crystal; system; method; remark; isotropic ⁷³Ge hyperfine constant [MHz]; ⁷³Ge dipolar hyperfine constant T (A∥ = a_iso + 2T) [MHz]
zinc-blende Si0.5Ge0.5; P on the Si site complexed with H at an interstitial site, an ordered alloy, charge +1, spin 1/2, about C3v symmetry, nucleus: Ge with 4 Si at 2.39 to 2.40 Å, 3.62 Å from the atom with the most spin, mean of 3 alike; DD-PBE0 on HSE06 geometries; "this charge is never the stable one; the isotropic part lacks core polarization"; -10.9; -0.99